At the PBEsol level, vacancies created by randomly removing Al atoms in Al2Ca (space group Fd-3m) (concentration 9% on the aluminum sublattice, 5.9 per 100 sites overall) shows a minimum Ca–Ca nearest-neighbor distance of 3.36 angstrom, a smallest separation between any calcium atom and its nearest aluminum neighbour of 3.23 angstrom and a minimum Al–Al nearest-neighbor distance of 2.73 angstrom. According to PBEsol, structurally amorphous Al4Ca (from a melt-quench simulation) (remark: a learned potential made the glass) has a shortest Ca–Ca nearest-neighbor distance of 3.20 angstrom, a min. Ca-to-Al NN distance of 2.90 angstrom and a shortest Al–Al nearest-neighbor distance of 2.52 angstrom.